Formula, Case, Functional, Remark, Result
unsupported (-111) nanosheet comprising 6 cationic layers of m-ZrO₂ (P21/c), "bare, defects per 44 Å²: 2 Al on Zr and 1 V_O, dopant position: cation layer 2 (surface = 1)", r2SCAN+rVV10, not checked against measurements, mean Al ECoN 5.45; average bond length around aluminum 1.897 angstrom; average Bader effective charge of Al 2.52 e; minimum Al–Al separation 3.20 angstrom; closest Al-to-O-vacancy distance 2.39 angstrom; mean change in the vectors of bonds distant from the dopant sites 0.10 angstrom
amorphous In-Zn oxide (In:Zn = 1:3), "O atom (bonded to 2 In and 3 Zn at 2.00 to 2.39 Å), defect-free, quenched sample 2", HSE06 on r2SCAN geometries, such values missed their lab check; a learned potential made the glass, ¹⁷O QCC (C_Q) -2.48 MHz
"bare Si(100), with buckled dimers (p(2×2)) versus dried amorphous SiO2, with strained, exposed Si and 1.4 free OH per nm²", "initial uptake of GeCl4 with no inhibitor, precursor partial pressure 10 Pa", transition-state theory on r2SCAN+rVV10 (no better than guessing on published processes), "this method missed its lab check on sticking probabilities; first steps on ideal surfaces, not a film's selectivity; one patch of a glass that a learned potential made; the limits are for a further step that takes 1 s or no time; the slab has a lower form; this approach missed its lab check on selectivity; uptake on bare Si may be too low", lower limit of the log10 uptake rate ratio (bare Si to dried SiO₂) at 400 °C 2.8; lower limit of the log10 uptake rate ratio (bare Si to dried SiO₂) at 500 °C 2.5; lower limit of the log10 uptake rate ratio (bare Si to dried SiO₂) at 600 °C 2.4; upper bound on log10 of the uptake rate ratio of bare Si to dried SiO₂ at 400 °C 6.6; upper bound on log10 of the uptake rate ratio of bare Si to dried SiO₂ at 500 °C 6.1; upper bound on log10 of the uptake rate ratio of bare Si to dried SiO₂ at 600 °C 5.5
"3-hexyne adsorbed on Si(100)-(2×1), with one OH and one H on each dimer, and every OH on the same side of the row", associative (non-dissociative) adsorption at 0.85 nm⁻², r2SCAN+rVV10, "at best metastable, as a reacted form is lower in r2SCAN+rVV10", shortest adsorbate-surface C(ads)···H(surf) contact (non-bonded) 2.14 angstrom
"C dangling bond (backed by three C, a C on a Si site of the top layer) with N in place of the C near the interface of SiO2 on the polar faces of 4H-SiC (model 4)", "at a depth of 1.1 Å in 4H-SiC, measured from interface 1 between its Si face (0001) and SiO₂", HISS, one site in one model; not checked against measurements, passivation reaction energy (negative if exothermic) exchanging atoms with N2 molecules and graphite (Fermi level at mid-gap of 4H-SiC) 0.57 eV
excess oxygen atom in a-Ta₂N, "single-cell value without ZPE, topmost saddle of the optimal percolation path, neighbors Ta (1.92 Å), Ta (1.97 Å), Ta (2.03 Å)", r2SCAN, not checked against measurements; for H in metallic glasses such barriers are mostly above the measured ones; a learned potential made the glass, per-atom permeation barrier with respect to gaseous triplet O₂ -1.98 eV
Mg-doped wurtzite BeO with Mg on 50% of cation sites, "fully relaxed, single Be₂₄Mg₂₄O₄₈ SQS, single domain", r2SCAN, not checked against measurements, "piezoelectric constant e33 2.24 C/m2; piezoelectric constant e31 -0.62 C/m2; piezoelectric constant e15 -0.20 C/m2; thin-film piezoelectric stress constant e31,f (clamped) -2.00 C/m2"
dissociation of adsorbed Al(C₂H₅)₃F into adsorbed Al(C₂H₅)₃ and F on the Al/Rh-terminated RhAl(110) surface, -, harmonic transition-state theory on optB88-vdW//rev-vdW-DF2, the same calculation in rev-vdW-DF2 missed its lab check on barriers; a bond is so stretched that an adsorbate may be little more than its pieces, base-10 logarithm of the forward reaction rate constant in s⁻¹ at 200 °C 8.2; base-10 logarithm of the forward reaction rate constant in s⁻¹ at 300 °C 9.0; base-10 logarithm of the forward reaction rate constant in s⁻¹ at 400 °C 9.6